{"compound": "amorphous SiO2 film surface with an areal OH density of 4.1/nm²", "system": "reaction [C4H9O3P]H* + HfI4 → [C4H9O3P]HfI3* + HI at a full inhibitor layer of butylphosphonic acid (bound by BuPO3H2 + OH* → PC4H10O3* + H2O; 3.4 per nm²), less one molecule per cell,, 1.45 nm² cell, gas at 10 Pa", "method": "transition-state theory on rev-vdW-DF2//r²SCAN+rVV10", "remark": "not checked against measurements; from a constrained structure, not a true saddle; one patch of a glass that a learned potential made; the products lie above the transition state; the slab has a lower form; with estimated vibrations", "Arrhenius activation energy referenced to the adsorbed state at 250 °C [eV]": 0.43, "log10[k(250 °C)/s⁻¹] for the adsorbed precursor state reacting": 9.0, "log10 of the reaction probability per surface collision at 250 °C": 0.0}